Calculated properties

Q: What does r2SCAN give for Al7Co3Ni2Pt2 [P2/m, #10]?
A: The electronic DOS in a window of about ±0.4 eV centered on the Fermi energy is 0.287 states/eV per atom, the spin polarisation near the Fermi level is 2.17 % and the maximum local spin moment is 1.173 μB.

Q: What does PBEsol give for AsS4Y6 [Cmcm, #63]?
A: The ρ is 5.118 g/cm^3, the average nearest-neighbor distance is 2.693 Å, the cell parameter a is 3.863 Å, the unit-cell parameter b is 12.63 Å, the c is 19.58 Å and the first-shell ⟨d⟩ at the Y site is 2.754 Å.

Task: estimate the r2SCAN result for Y6ScGaN8 [P2/m] (-1.5% biaxial strain in the (001) plane).
Answer: cell parameter a 5.819 Å, unit-cell parameter b 3.321 Å, c 11.19 Å, ρ 5.915 g/cm^3, average nearest-neighbor distance 2.336 Å and distance from scandium to the closest atom in its first coordination shell 2.274 Å

Task: estimate the LDA result for PtS6Zr2 [P-31m, #162] (biaxially strained by -1% in the (0001) plane).
Answer: volume per atom 20.2 Å^3/atom